First-principles data

| Formula | Symmetry | System | Method | Remark | Result |
|---|---|---|---|---|---|
| amorphous Ga-Zn oxide (Ga:Zn = 2:1) | - | O atom (bonded to 1 Ga and 3 Zn; 3.09 Å from the defect) at an O vacancy with one H 2.2 Å away (charge -1; as H on metal; the missing O was bonded to 2 Ga and 1 Zn; the metals nearest to the vacant site are Ga at 1.2 Å, Zn at 1.9 Å, Ga at 2.4 Å, Ga at 2.7 Å and Zn at 3.1 Å) | r²SCAN | such values missed their lab check; a learned potential made the glass; metals trap two of the electrons | quadrupole coupling C_Q of ¹⁷O -1.79 MHz; field-gradient asymmetry η 0.71 |
| gaseous S(OH)(OEt) | - | name: ethoxo(hydroxo)sulfur | G0W0@ωB97X-D3(BJ)//ωB97X-D3(BJ) | - | binding energy of occupied level 7 (counted from the highest, with levels of like energy grouped) 14.7 eV; binding energy of occupied level 8 (counted from the highest, with levels of like energy grouped) 15.1 eV; binding energy of occupied level 9 (counted from the highest, with levels of like energy grouped) 16.0 eV; binding energy of occupied level 10 (counted from the highest, with levels of like energy grouped) 16.7 eV; binding energy of occupied level 11 (counted from the highest, with levels of like energy grouped) 18.1 eV |
| Mo | Im-3m | Ar_Mo at a ⟨100⟩-type edge dislocation, Burgers vector b = ⟨100⟩, ξ = ⟨011⟩, glide on (011), linear defect density of 1 per 8.9 Å | GGA-PBEsol | the same calculation in r2SCAN missed its lab check in other metals | binding energy to the dislocation (positive if they attract) 3.05 eV |
| the reaction IrCl(CO)3* → Ir(CO)3* + Cl* on Si-terminated IrSi(011) (axes b < a < c) precovered with 7.6 CH3 per nm² | - | 1.57 nm² cell | harmonic transition-state theory on optB88-vdW//rev-vdW-DF2 | the same calculation in rev-vdW-DF2 missed its lab check on clean surfaces' barriers; the saddle has no imaginary mode on a rigid slab; the surface itself rearranges; the layer rearranges into a higher form than its reference, and a lower one may exist; may be too fast, as any rise to the separated fragments isn't counted | log10 of the reaction probability per collision from the gas (300 °C, if the layer doesn't block it) -15.0 |
| the first transition state in the aqueous cleavage of the Si-Si bond of SiF3-Si(SiH3)(GeH3)2 (a cluster model of SiGe) by water | - | 3 further explicit waters, in pure water, associative path; at this point: Si-O forms and H transfer | B3LYP-D4/C-PCM | - | Si-Si distance (bond to the leaving group) 2.340 Å; magnitude of the imaginary frequency 208 cm-1; Si-O distance (forming bond) 2.263 Å; angle between the forming bond and the bond to the leaving group 177 degrees |
| amorphous In2O3 | - | O atom (bonded to 4 In; 3.86 Å from the defect) at an O vacancy (charge 0; the missing O was bonded to 4 In; nearest metals In at 1.7 Å, In at 2.2 Å, In at 2.3 Å, In at 2.6 Å and In at 3.8 Å) | HSE06 on r2SCAN geometries | such values missed their lab check; a learned potential made the glass; it may ionize in a larger cell; includes a lasting rearrangement of the glass; the sign means little, as η is near 1 | quadrupole coupling C_Q of ¹⁷O 2.95 MHz |
| amorphous indium zinc oxide with an atomic In:Zn ratio of 1:5 | - | O atom (bonded to 1 In and 3 Zn at 1.85 to 2.13 Å), melt-quench model no. 3, without defects | r2SCAN with semicore states | such values missed their lab check; a learned potential made the glass; the sign means little, as η is near 1 | quadrupole coupling C_Q of ¹⁷O -1.84 MHz |
| the gas-phase protolysis WCl6 + H2O2 → W(OOH)Cl5 + HCl | - | - | PBE0-D3(BJ)//ωB97X-D3(BJ) | the same calculation in ωB97M-V missed its lab check on transition metals' reaction enthalpies | reaction enthalpy at 298 K -25.4 kJ/mol |
| OH-functionalized amorphous SiO2 at 4.1 OH/nm² | - | etch step (*O)SiF3 + CHF3(g) → *OCHF2 + SiF4(g) (CHF3 breaking the last Si-O back bond; once the site has reacted with 2 HF), at the silicon atom originally bound to fluorine at 1.56, 1.57 and 1.57 Å and to oxygen at 1.60 Å, with the 1.60 Å bond being cleaved, 1.45 nm² slab model | r2SCAN+rVV10 | one patch of a glass that a learned potential made; one site of one small amorphous model; the saddle may be that of another motion; the surface is metastable, as it has a lower form; so low a frequency is only rough | lower bound on the transition state's imaginary frequency 107 cm-1 |
| amorphous indium zinc oxide with an atomic In:Zn ratio of 1:3 | - | O atom (neighbours Zn at 1.97 Å (which has 4 O), Zn at 2.11 Å (4 O), In at 2.18 Å (5 O), In at 2.26 Å (6 O); 2.54 Å from the defect) at interstitial H (charge -1; as H on metal; nearest metals Zn at 1.6 Å, In at 1.9 Å, Zn at 2.4 Å, Zn at 3.1 Å and Zn at 3.4 Å) | r²SCAN | not checked against measurements; a learned potential made the glass; usually not the lowest form at this charge; without the cell's charged background, about 0.2 eV higher per unit of positive charge; with the core hole its sign may differ | initial-state O 1s binding-energy shift (relative to its element's mean in the defect-free film) -0.63 eV; initial-state O 1s binding-energy shift (relative to the same atom without the defect) -0.39 eV |
| AlAs (F-43m) at 6.25% Te occupancy of the As site (1.4×10²¹ Te atoms per cm³) | - | periodic dopant array, charge state q = 0, cell fixed to the undoped r2SCAN lattice, local symmetry -43m | r²SCAN | not checked against measurements | mean nearest-neighbor distance of Te 2.692 Å; displacement of Te from the lattice site 0.00 Å; mean nearest-neighbor distance of the replaced atom in the undoped host 2.459 Å |
| A-La2O3 | - | scandium-on-lanthanum substitution, charge -1, spin 1/2, about Cs symmetry, nucleus: Sc with 4 O at 2.00 to 2.02 Å, part of the defect, 3.52 Å from the atom with the most spin | HSE | transition-metal guests' couplings missed their lab check; the cell is far too small for this state | isotropic ⁴⁵Sc hyperfine coupling a 11.7 MHz; axial ⁴⁵Sc hyperfine coupling b (A∥ = a + 2b) -0.51 MHz |